First-principles data

GeBr4 (space group I-42m) (at 6 GPa) was studied in SCAN+rVV10, where its calculated smallest direct gap equals 2.854 eV.
chromium indium silicide (Cr6InSi) (space group #200) (+2% (001) biaxial strain, out-of-plane dimension fixed) was studied in r²SCAN, where its density of states within about 0.2 eV of the Fermi level equals 0.692 states/eV per atom, its energy relative to the unstrained cell equals 12.65 meV/atom and its mean in-plane stress, positive in tension equals 7.336 GPa.